Calculated properties

## Rb$_{2}$AuF (space group R$\bar{3}$m)
r²SCAN results
orientationally averaged effective hole mass (harmonic average): 1.932 m_e

## PbCd$_{5}$Te$_{3}$S$_{3}$ (space group P1)
PBEsol results
orientationally averaged effective hole mass (harmonic average): 0.813 m_e
G$_{VRH}$: 11.91 GPa
Young's modulus E in the Hill approximation: 32.78 GPa
maximum zone-centre phonon frequency ω$_{max}$ of the modelled cell: 288.9 cm^-1
energy relative to the composition-weighted average of PbCd$_{5}$S$_{6}$ and PbCd$_{5}$Te$_{6}$ in their R3 forms: -6.749 meV/atom
Poisson's ratio (Voigt–Reuss–Hill average): 0.377

## CsRbPb$_{2}$STe$_{2}$ (space group Cm)
vdW-DF3-opt2 results
orientationally averaged effective hole mass (harmonic average): 1.064 m_e
energy relative to the composition-weighted average of Cs$_{2}$Pb$_{2}$STe$_{2}$ and Rb$_{2}$Pb$_{2}$STe$_{2}$ in their C2/m forms: 1.840 meV/atom

## GaAlB$_{2}$As$_{4}$ (space group Cm)
PBEsol results
orientationally averaged effective hole mass (harmonic average): 0.187 m_e
G$_{VRH}$: 65.79 GPa
Young's modulus E in the Hill approximation: 160.7 GPa
Poisson's ratio (Voigt–Reuss–Hill average): 0.221
theoretical Vickers hardness (H$_{v}$, empirical model): 9.934 GPa

## BaSrInAsO$_{6}$ (space group F$\bar{4}$3m)
r²SCAN results
remark: doubtful
orientationally averaged effective hole mass (harmonic average): 1.132 m_e

## CdZn$_{3}$Se$_{2}$Te$_{2}$ (space group R3m)
r2SCAN+rVV10 results
orientationally averaged effective hole mass (harmonic average): 0.272 m_e

## HgPtF₆ (space group #148)
PBEsol results
remark: doubtful: two programs disagree under PBEsol
orientationally averaged effective hole mass (harmonic average): 3.099 m_e

## CsAuCdTe$_{2}$ (space group Cmme)
PBEsol results
orientationally averaged effective hole mass (harmonic average): 0.519 m_e
G$_{VRH}$: 5.88 GPa
Young's modulus E in the Hill approximation: 15.82 GPa
Poisson's ratio (Voigt–Reuss–Hill average): 0.345
longitudinal sound velocity v$_{l}$ (polycrystalline): 1.948 km s⁻¹

## CaS$_{3}$ (space group Aea2)
r2SCAN+D3(BJ) results
orientationally averaged effective hole mass (harmonic average): 0.657 m_e

## InAl$_{3}$P$_{3}$Sb (space group Pmm2)
AM05 results
orientationally averaged effective hole mass (harmonic average): 0.258 m_e

## K2Al2Se3S (space group P1)
r²SCAN results
remark: doubtful: two programs disagree under PBEsol
orientationally averaged effective hole mass (harmonic average): 1.997 m_e

## Al$_{3}$PAsSb (space group P3m1)
AM05 results
orientationally averaged effective hole mass (harmonic average): 0.244 m_e

## K2GeMoN4 (space group I-4)
r²SCAN results
orientationally averaged effective hole mass (harmonic average): 1.411 m_e

## LaRhH$_{6}$ (space group R$\bar{3}$m)
r²SCAN results
orientationally averaged effective hole mass (harmonic average): 0.423 m_e
G$_{VRH}$: 45.04 GPa
Young's modulus E in the Hill approximation: 111.4 GPa
elastic stiffness c11: 147.4 GPa
elastic stiffness c12: 39.74 GPa

## NaTlS (space group P3m1)
r²SCAN results
orientationally averaged effective hole mass (harmonic average): 0.814 m_e

## ZnSiS$_{3}$ (space group R$\bar{3}$)
LDA results
remark: doubtful: it relaxed to a cell whose proportions differ from the given one's by over 8%
orientationally averaged effective hole mass (harmonic average): 0.606 m_e
G$_{VRH}$: 27.13 GPa
Young's modulus E in the Hill approximation: 74.52 GPa
elastic stiffness c11: 193.9 GPa
elastic stiffness c12: 88.69 GPa

## CdSnO$_{3}$ (space group R$\bar{3}$c)
optB86b-vdW results
orientationally averaged effective hole mass (harmonic average): 2.078 m_e

## GaAl$_{4}$N$_{5}$ (space group I4/m)
r2SCAN+D4 results
orientationally averaged effective hole mass (harmonic average): 0.591 m_e

## BaPbHf2O6 (space group Cm)
PBEsol results
remark: doubtful
orientationally averaged effective hole mass (harmonic average): 4.269 m_e

## Mg$_{2}$NBr (space group R3m)
r²SCAN results
orientationally averaged effective hole mass (harmonic average): 0.796 m_e

## HgZnS$_{2}$ (space group Pmn2$_{1}$)
r2SCAN+SOC results
remark: doubtful
orientationally averaged effective hole mass (harmonic average): 0.315 m_e

## Zn5S4Se (space group R3m)
r²SCAN results
orientationally averaged effective hole mass (harmonic average): 0.431 m_e

## CaAl$_{2}$O$_{4}$ (space group P6$_{3}$22)
PBEsol results
remark: doubtful
orientationally averaged effective hole mass (harmonic average): 1.639 m_e

## Zn2SnSiAsP3 (space group P1)
r²SCAN results
orientationally averaged effective hole mass (harmonic average): 0.234 m_e
maximum zone-centre phonon frequency ω$_{max}$ of the modelled cell: 455.5 cm^-1
energy relative to the composition-weighted average of Zn$_{2}$SnSiAs$_{4}$ and Zn$_{2}$SnSiP$_{4}$ in their I$\bar{4}$ forms: 3.385 meV/atom